DFT results

one chlorine atom introduced into the amorphous Ru72B28 structure (in one cell, at the most stable site, with nearby atoms Ru 2.32, Ru 2.40, Ru 2.41, Ru 2.49, Ru 2.91, Ru 2.92, Ru 2.93 Å away, without zero-point energy) was studied in RPBE on rescaled r2SCAN geometries (remark: not checked against measurements; a site's energy may be too low, if the glass itself settled; a cell of the glass isn't fully settled; a most stable site has a host atom moved to another place, and a lower one may have been missed; a learned potential made the glass), where its solution energy at the most stable site (per atom, from Cl2 gas) equals 2.21 eV.